Calculated properties

compound & symmetry & system & method & result \\
\hline
In2Ga4SeS5 & Cm, No. 8 & +5.4% shear strain between [010] and [100] & r2SCAN+D3(BJ) & average nearest-neighbor distance 2.383 angstrom; shortest In–neighbor distance in the first coordination shell 2.487 angstrom; d_max from In to its first coordination shell 2.603 angstrom \\
CdAs2 & I4122, No. 98 & +2% biaxial strain in the (110) plane, other dimensions held & DFT-HSE06 & average nearest-neighbor distance 2.547 angstrom; shortest Cd–neighbor distance in the first coordination shell 2.758 angstrom; d_max from Cd to its first coordination shell 2.777 angstrom \\